Simulation summary

TaSeS (space group P63mc); LDA; net magnetic moment μ: 0.00 μ_B/atom